Simulation summary

compound & symmetry & case & method & remark & result & experiment \\
\hline
LaMg3P3 & P63/mmc & - & r²SCAN & - & E_f -1.09 eV atom⁻¹ & - \\
Si: the Si(001) surface with 2 P and 4 H added, structure 3f3fe4 & - & - & PBEsol & - & E_rel (start = 0) 1.50 eV & - \\
Ba2Ni2Ga3Si & Cm & - & r²SCAN & - & net magnetic moment μ 0.00 μB/atom & - \\
AlRuAc₂ & Pmmn & - & r2SCAN+rVV10 & - & volume per atom 28.9 Å³/atom & - \\
tetragonal barium carbodiimide & - & - & r2SCAN+rVV10 & - & E_f -0.99 eV atom⁻¹ & BaCN2 (phase not stated): formation enthalpy = -63.6 kcal/mol (298 K) \\
BaPd(BO3)2 & R-3 & - & r2SCAN+rVV10 & - & calculated band gap 2.13 eV & - \\
atom of thallium dislodged from its site in an InSb lattice held at −1% strain & - & - & PBEsol Born-Oppenheimer dynamics with relativistic knock-on kinematics & - & knock-on threshold electron energy 380 keV & - \\
CsTlF2 & P21/m & (10-1) surface & r2SCAN+rVV10 & - & E_surf 0.17 J m-2 & - \\
Be₂Ta₃ (001) surface & P4/mbm & - & r²SCAN & - & E_surf 3.10 J m-2 & - \\
Rh₅Ba₂B₄ (100) surface & C2/m & - & r²SCAN & perhaps lowered by a distortion & E_surf 0.92 J m-2 & - \\
Rh2BeTe & P4/nmm & - & GGA-PBE & - & density 7.82 g/cm3; energy relative to competing phases 31 meV per atom; atomization energy per atom 4.83 eV atom⁻¹; density of states at the Fermi level 0.41 per eV per atom & - \\
CuRaN & Cmcm & - & r2SCAN+rVV10 & - & E_f -0.37 eV atom⁻¹ & - \\
perovskite-type InSc₃B (110) surface & - & - & r2SCAN+rVV10 & - & E_surf 1.74 J m-2 & - \\
Ni₂HoP₂ & I4/mmm & - & r²SCAN & 4f moments left out & net magnetic moment μ 0.00 μB/atom & - \\
ordered AgI₀.₅Br₀.₅ & I4₁/amd & - & HSE & - & calculated band gap 1.88 eV & - \\
CuHg2AlTe4 & I-42m & - & r2SCAN+rVV10 & - & E_f -0.27 eV atom⁻¹ & - \\